Formula, Space group, System, Functional, Remark, Result
gaseous BCl2(dmae), -, name: dichloro(2-dimethylaminoethoxy)borane, G0W0@ωB97X-D3(BJ)//ωB97X-D3(BJ), -, "binding energy of occupied level 1 (counted from the highest, with levels of like energy grouped) 10.1 eV; binding energy of occupied level 2 (counted from the highest, with levels of like energy grouped) 10.4 eV; binding energy of occupied level 3 (counted from the highest, with levels of like energy grouped) 10.9 eV; binding energy of occupied level 4 (counted from the highest, with levels of like energy grouped) 11.3 eV; binding energy of occupied level 5 (counted from the highest, with levels of like energy grouped) 11.9 eV; binding energy of occupied level 6 (counted from the highest, with levels of like energy grouped) 13.0 eV"
SiHCl2 adsorbed on Co/Si-terminated CoSi(100) precovered with 1.9 (Cp) per nm², -, 1.56 nm² cell, RPBE//rev-vdW-DF2, the same calculation in rev-vdW-DF2 missed its lab check on clean surfaces, "formation energy (against HCl(g), SiH4(g) and H2(g)) -2.00 eV"
reactant complex of the gas-phase abstraction Al(CH3CH(CH3)O)(CH3)2 + CF3 → Al(CH3C(CH3)O)(CH3)2 + CHF3, -, S = 1/2, r2SCAN-D4//ωB97X-D3(BJ), not checked against measurements, enthalpy at 298 K relative to the separated reactants -18.6 kJ/mol
BaTiO3 in the perovskite structure with 1 H_i and 1 Ti-site In per 8 f.u., -, "most stable configuration found, fully relaxed, P1 symmetry, pseudocubic a ≤ b ≤ c", PBEsol on r2SCAN+rVV10 geometries, not checked against measurements, mean Born effective charge of In along a 4.14 e; mean Born effective charge of In along b 4.23 e; mean Born effective charge of In along c 4.26 e; mean Born effective charge of O along a -2.89 e; mean Born effective charge of O along b -2.82 e; mean Born effective charge of O along c -2.71 e
bare molybdenum (110) substrate, -, "band of the antisymmetric Si-C stretch of CH3 bonded to Mo and Si (one mode per cell) at the reacting site before the step Cl* + SiMe3* → SiMe3Cl (earlier: SiMe3Cl dissociates at its bond to Cl), in-plane cell area of 1.1 nm²", PBEsol, -, mean length of the stretching bonds 1.918 Å
the reaction HCOOH* → CHOH* + O* on Ru(10-15) precovered with 1.8 PhEt per nm², -, "1.69 nm² cell, PhEt: ethylbenzene", RPBE//rev-vdW-DF2, any barrier to entering the layer is left out, energy of the transition state relative to the gas-phase reactant 0.59 eV
bare m-HfO2(-111), -, "reaction NH3 → NH2* + H* (dissociative adsorption), in-plane supercell area of 1.31 nm²", RPBE//r2SCAN+rVV10, not checked against measurements, "adsorption energy before reaction (negative if bound) -0.78 eV; reaction energy (from the separated reactants to the product) -0.09 eV; reaction energy (from the separated reactants to the product, at the best site found) -0.39 eV"
"Ru/o-HfO2/Ru stack in short circuit ((111)-oriented Pca2_1 film, (0001)-oriented metal)", -, "6 cation planes thick, hcp Ru strained to fit the film, abrupt single-domain model, polarization counted from cubic fluorite, with 1/2 O removed and 1/2 N added for each outermost cation at its top interface, polarized away from the top interface, at the interface that the polarization points away from", r2SCAN+rVV10, not checked against measurements, greatest height of the film's O beyond its outermost cations 0.72 Å
Si-Si bond cleavage by aqueous HF in the SiF3-Si(SiH3)2GeH3 cluster model of SiGe, -, "associative pathway, 3 additional explicit waters, etchant concentration 1 mol/L", r2SCAN-D4/SMD//B3LYP-D4, this method missed its lab check, "Gibbs energy of the reactant complex relative to the separated reactants (25 °C) 25.8 kJ/mol; Gibbs energy of the first intermediate relative to the separated reactants (adduct, 25 °C) 4.1 kJ/mol; Gibbs energy of the second transition state relative to the separated reactants (Si-O forms, 25 °C) 46.4 kJ/mol; Gibbs energy of the second intermediate relative to the separated reactants (adduct, 25 °C) 29.2 kJ/mol; Gibbs energy of the third transition state relative to the separated reactants (Si-Si breaks and H transfer, 25 °C) 82.4 kJ/mol; Gibbs energy of the product complex relative to the separated reactants (25 °C) -81.7 kJ/mol"
cyclo[C(CF3)CHC(CF3)OSiO]* ring-opening to SiOC(CF3)(CHC(CF3)(O))* over Cu(111), -, -, r2SCAN+rVV10//rev-vdW-DF2, "the same calculation in rev-vdW-DF2 missed its lab check; only an estimate, as no saddle converged", activation barrier from the adsorbed reactant 0.80 eV
"free-standing Hf0.5Zr0.5O2 slab (parent phase: polar orthorhombic Pca21, orientation: (011), cation layers: 8)", -, "polarization along c, alternating Hf and Zr planes, 2 F⁻ adsorbed on the positive surface and as many O replaced by F on the negative surface per 37 Å² cell", PBEsol on r2SCAN+rVV10 geometries, not checked against measurements; includes the effect of the field from its faces' net charge; the bare film is only metastable; it may have no barrier to the lower form; only metastable, "energy change from the bare film (per pair of charges put on the faces, taking up HF and giving off H2O, negative if favorable) -2.310 eV"
"hydroxylated α-Al2O3(0001), with 15.3 bridging OH per nm²", -, "band of the O-H stretch of hydrogen-bonded OH bonded to two Al (the higher in wavenumber of 2 such; one mode per cell) at the reacting site before the step O-SiMe3* + TiCl4 → O-TiCl3* + SiMe3Cl (earlier: SiMe3(NMe2) binds at O-H and loses NMe2 as HNMe2), 1.4 nm² cell", PBEsol, "not checked against measurements; rough, from few k-points", "infrared intensity (per cell, summed over both in-plane directions) 81 km/mol"
monoclinic O2Zr, P21/c, "Ge–Ca defect pair (Ge_Zr–Ca_Zr), charge -2, atom: Ge with 6 O at 1.82 to 2.08 Å, part of the defect", PBEsol ΔSCF on r2SCAN geometries, such values missed their lab check, core-level Ge 2p binding-energy shift (relative to Ge on Zr's site at charge 0) -0.43 eV
amorphous In-Ga-Zn oxide (In:Ga:Zn = 1:1:2), -, "In atom (neighbours O at 2.07, 2.11, 2.14, 2.15 and 2.35 Å; nearest metal Zn at 3.04 Å; 4.22 Å from the defect) at an O vacancy holding one H (charge 0; as H on metal; the missing O was bonded to 1 In, 1 Ga and 1 Zn; nearest metals In at 2.0 Å, Zn at 2.2 Å, Ga at 2.4 Å, Zn at 3.1 Å and Zn at 3.2 Å)", HSE06 on r2SCAN geometries, a learned potential made the glass; it may ionize in a larger cell; this form is never the stable one in HSE06, net s spin on the atom (in its PAW sphere) 0.005 electrons; net p spin on the atom (in its PAW sphere) 0.003 electrons; net d spin on the atom (in its PAW sphere) 0.002 electrons
NO adsorbed on Al-terminated D023-ZrAl3(110), -, -, rev-vdW-DF2, "some starts fell apart, so it may be short-lived", shortest bond from adsorbate N to surface Al 1.89 Å; shortest bond from adsorbate N to surface Zr 2.27 Å; shortest bond from adsorbate O to surface Al 1.89 Å; shortest bond from adsorbate O to surface Zr 2.22 Å; N-O bond length within the adsorbate 1.47 Å
reaction Al(dmap)(CH3)2* → Al(dmap)(CH3)* + CH3* on Al-terminated Ni2Al3(10-11), -, dmap: 1-dimethylamino-2-propoxide, harmonic transition-state theory on r2SCAN+rVV10//rev-vdW-DF2, the same calculation in rev-vdW-DF2 missed its lab check on barriers; the saddle has no imaginary mode on a rigid slab, "log10 of the forward rate constant in s⁻¹ (200 °C) 9.0; log10 of the forward rate constant in s⁻¹ (300 °C) 9.5; log10 of the forward rate constant in s⁻¹ (400 °C) 9.9; log10 of the backward rate constant in s⁻¹ (300 °C, per site at unit coverages) 2.2; log10 of the reaction probability per collision from the gas (300 °C) 0.0"